DFT results

We ran HSE06-D3(BJ)//r2SCAN+rVV10 on the reaction PH3(g) → PH2* + H* (dissociative adsorption) at the two atoms of one dimer (bare Si and bare Si) on clean Si(001)-2×1, strained by −1.5% in its plane (2.29 nm² cell) (remark: not checked against measurements) and found that its ΔE$_{ads}$ before reaction (negative if bound) is -1.45 eV and its reaction energy ΔE, separated reactants → product is -2.40 eV.
We ran harmonic transition-state theory on rev-vdW-DF2 on the reaction Pt(MeCp)* + H* → Pt* + MeCpH* on Si-terminated PtSi(011) (axes b < a < c) (MeCpH: 1-methylcyclopentadiene) (remark: this method missed its lab check on barriers; the saddle is only one stage's, and another may be higher; DFT didn't follow the whole path; the saddle is mainly another motion than the bond's breaking) and found that its log10 of the forward rate constant in s⁻¹ at 200 °C, per site at unit coverages is -7.8, its log10 of the forward rate constant in s⁻¹ at 300 °C, per site at unit coverages is -4.5, its log10 of the forward rate constant in s⁻¹ at 400 °C, per site at unit coverages is -2.2 and its log10 of the reverse reaction rate per site in s⁻¹ at unit coverages and 300 °C is -1.0.
When single Pt atom on freestanding h-BN monolayer with a 21.8° tilt grain boundary of pentagon-heptagon (5-7) pairs containing B-B bonds (as adsorbed, incident from above) is calculated with r2SCAN+rVV10, the q$_{Bader}$(Pt) is -0.94 e, the atomic moment of platinum by Hirshfeld analysis is 0.00 Bohr magnetons, the net spin moment is 0 Bohr magnetons and the minimum Pt–B separation is 1.97 Å.
We ran PBEsol on rescaled r2SCAN geometries on an additional O atom in a-WSi$_{2}$ (average over simulation cells, zero-point energy not included) (remark: not checked against measurements; for H in metallic glasses such barriers are mostly above the measured ones; a learned potential made the glass) and found that its activation energy Q$_{p}$ for permeation from gaseous triplet O$_{2}$ on a per-atom basis is -0.58 eV.
We ran harmonic transition-state theory on rev-vdW-DF2 on the dissociation of adsorbed SiH$_{4}$ into adsorbed SiH$_{3}$ and H on (CH$_{3}$)$_{3}$CN-precovered Mo(110) (2.9 (CH$_{3}$)$_{3}$CN per nm²) (cell cross-section 1.75 nm^2) (remark: this method missed its lab check on clean surfaces' barriers; an adsorbed state may be short-lived) and found that its log10 of the reverse reaction rate per site in s⁻¹ at unit coverages and 300 °C is 7.4.
When a Ni dopant on a Ga site in beta-Ga$_{2}$O$_{3}$ (C2/m, monoclinic) (at the Ga site with 6 O neighbors (average distance 2.00 Å), spin moment 0 μB in the +1 charge state and 1 μB in the 0 charge state) is calculated with DD-r2SCAN + one-dimensional multiphonon theory with HSE06 coupling (remark: a lower electronic state was found; the host also self-traps holes; such values missed their lab check badly, and real capture can be far faster), the σ$_{p}$ (direct multiphonon, 300 K, q = 0) is 1.1e-15 cm².
When the reaction Si-O + H2O → Si-OH + H-O of one molecule with one Si-O bond in amorphous SiOCN with 11 at.% H (Si$_{40}$O$_{40}$N$_{18}$C$_{10}$H$_{14}$ model) (on average for 3 bonds taken as representative) is calculated with PBE0-D3(BJ) on r2SCAN+rVV10 geometries (remark: the same calculation in r2SCAN+rVV10 missed its lab check on reaction energies; the glass is a bond-switching model; at some sites the attacked bond doesn't fully break), the overall reaction energy from the free gas molecule and guest-free glass to the product (negative if downhill) is 0.99 eV.
When a Zn atom (neighbours O at 1.94, 2.04 and 2.06 Å; nearest metal Ga at 2.88 Å; 1.97 Å from the defect) at an O vacancy (charge +1; the missing O was bonded to 1 In, 1 Ga and 2 Zn; nearest metals Ga at 1.9 Å, Zn at 2.0 Å, Zn at 2.3 Å, In at 2.5 Å and Zn at 3.0 Å) in a-InGaZnO$_{4}$ model prepared by cooling at 3 K/ps is calculated with HSE06 on r2SCAN geometries (remark: not checked against measurements; a learned potential made the glass; the isotropic part lacks core polarization; this form is never the stable one in HSE06), the ⁶⁷Zn isotropic hf coupling is 139 MHz, the principal ⁶⁷Zn HFCC (smallest in magnitude) is 131 MHz, the ⁶⁷Zn hyperfine coupling A$_{yy}$ (intermediate-magnitude principal value) is 133 MHz and the ⁶⁷Zn hyperfine coupling A$_{zz}$ (largest-magnitude principal value) is 152 MHz.